Task: estimate the r2SCAN+rVV10 result for A15 Ta3Sn (face: (2 1 1), rich: Sn).
Answer: surface formation energy of the most stable termination of the (211) facet at the upper limit of the tin chemical potential 0.97 J/m2 and work function Φ of the lowest-energy (211) surface termination at the Sn-rich limit 4.55 eV